Computed values

At the PBE level, Sr2HfZrO6 [P4/mmm] shows a lattice constant a of 5.879 angstrom, a c lattice constant of 4.156 angstrom, a calculated density of 6.253 g/cm3, an avg. NN distance rNN of 2.246 angstrom and a mean nearest-neighbour (NN) distance of zirconium for a coordination number of 6 of 2.085 angstrom.